Calculated properties

## OH-terminated amorphous HfO₂ (6.7 OH nm⁻²), surface Hf atom (bonded to 6 O and H; 3.3 Å below the adsorbate-free surface's top heavy atom) beside intact adsorbed SiHMe3, coverage 0.84 per nm²
PBEsol ΔSCF on r2SCAN+rVV10 geometries results
remark: its lab check passed, but had no case like this; one small patch, and a learned potential made the glass; its calibration, in a metal, may not carry over; less sure for a transition metal in a compound
core-level Hf 4f7/2 binding energy (from the vacuum level of the adsorbate-free surface, calibrated to one measured line): 20.37 eV